Computed values

Formula; System; Method; Remark; O 1s binding energy shift in the initial-state approximation, relative to the O mean in the pristine film [eV]; O 1s binding energy shift in the initial-state approximation, relative to the same atom without the defect [eV]
a-InZnO (In:Zn = 1:2); "O atom (bonded to 1 In and 3 Zn; 4.00 Å from the defect) at interstitial H (charge +1; as a hydroxyl; nearest metals Zn at 2.4 Å, Zn at 2.5 Å, In at 2.7 Å, In at 2.7 Å and Zn at 3.0 Å)"; r2SCAN; "not checked against measurements; a learned potential made the glass; without the cell's charged background, about 0.2 eV higher per unit of positive charge; with the core hole its sign may differ"; -0.05; 0.12
a-InGaO (In:Ga = 1:2); "O atom (bonded to 2 In and 2 Ga; 2.73 Å from the defect) at an O vacancy (charge +2; the missing O was bonded to 2 In and 1 Ga; nearest metals In at 2.2 Å, In at 2.3 Å, Ga at 2.8 Å, Ga at 3.3 Å and Ga at 3.5 Å)"; r2SCAN; "not checked against measurements; a learned potential made the glass; includes a lasting rearrangement of the glass; without the cell's charged background, about 0.2 eV higher per unit of positive charge; with the core hole its sign may differ"; 0.70; 0.55
a-GaZnO (Ga:Zn = 5:1); "O atom (bonded to 3 Ga; 2.63 Å from the defect) at an O vacancy (charge +2; the missing O was bonded to 3 Ga; nearest metals Ga at 1.5 Å, Ga at 2.0 Å, Ga at 2.8 Å, Ga at 3.0 Å and Ga at 3.4 Å)"; r2SCAN; "not checked against measurements; a learned potential made the glass; without the cell's charged background, about 0.2 eV higher per unit of positive charge; with the core hole its sign may differ"; -0.16; 0.07
amorphous indium gallium zinc oxide with an atomic ratio of In:Ga:Zn = 2:1:3; "O atom (bonded to 2 In and 2 Zn; 2.67 Å from the defect) at interstitial H (charge +1; as a hydroxyl; nearest metals Zn at 2.4 Å, Zn at 2.4 Å, In at 2.5 Å, In at 2.6 Å and In at 2.7 Å)"; r2SCAN; "not checked against measurements; a learned potential made the glass; without the cell's charged background, about 0.2 eV higher per unit of positive charge; with the core hole its sign may differ"; 0.06; 0.04